First-principles data

formula	symmetry	functional	result
PaGdO4	I41/amd	HSE06	computed least direct gap 4.65 eV; density 9.62 g/cm³; energy above competing phases -158 meV/atom
ZnCsI3	Cmc21	HSE06	computed least direct gap 4.09 eV; computed band gap with spin-orbit coupling 3.78 eV
Sn3Al2Ga8Mg3P16	Pmn21	HSE06	computed least direct gap 1.99 eV; computed band gap with spin-orbit coupling 1.97 eV
Ba3NbVO9	P1	HSE06	computed least direct gap 5.11 eV; computed band gap with spin-orbit coupling 5.10 eV